DFT results

compound & system & method & remark & C_Q (e²qQ/h) of ¹⁷O [MHz] \\
\hline
a-InGaZnO₄ (low density, 5.53 g/cc) & O atom (bonded to 1 Ga and 2 Zn; 3.63 Å from the defect) at an O vacancy (charge +2; the missing O was bonded to 2 Ga and 2 Zn; nearest metals Zn at 2.1 Å, Ga at 2.3 Å, Ga at 2.4 Å, Zn at 2.4 Å and Ga at 2.9 Å) & HSE06 on r2SCAN geometries & such values missed their lab check; a learned potential made the glass & 5.54 \\